Compound & Symmetry & Case & Functional & Energy of formation [eV] \\
\hline
Au3K2CsSb2 & R-3m & neutral Cs-on-K antisite, 32-atom supercell, elemental reference states & GGA-PBEsol & 0.07 \\
Y5SiSe4 & I4/m & neutral Se vacancy defect, 30-atom supercell, elemental reference states & GGA-PBEsol & 4.08 \\